Computed values

compound, space group, case, functional, defect formation energy [eV]
HfRhP, "P31m, #157", "neutral vacancy on the P sublattice (V_P) (next to 3 Hf and 6 Rh), 27-atom cell, μi = μi(pure element)", PBEsol, 2.01
V2CoAl, "I4/mmm, #139", "neutral vacancy on the vanadium sublattice (v_V) (next to 4 Al, 2 Co and 8 V), 32-atom cell, μi = μi(pure element)", PBEsol, 2.48